Simulation summary

HCOOH(ads) → COOH(ads) + H(ads) on Rh(211) at a CH2CHCH2 precoverage of 2.8 nm⁻² (1.07 nm² cell) was studied in RPBE//rev-vdW-DF2 (remark: the layer rearranges into a higher form than its reference, and a lower one may exist), where its reverse activation barrier from the separately adsorbed products equals 0.95 eV and its energy of the transition state less that on the clean surface, both relative to the gas equals 0.92 eV.
Within rev-vdW-DF2, the dissociation of adsorbed CH3OH into adsorbed CH2OH and H on F-precovered Ru(0001) (11.8 F atoms per nm²) (1.02 nm² cell) (remark: this method missed its lab check on clean surfaces' barriers; the layer rearranges into a higher form than its reference, and a lower one may exist; the barrier may be too high, as the path starts above the reactants' lowest state) is found to have a reverse activation barrier from the separately adsorbed products of 0.17 eV.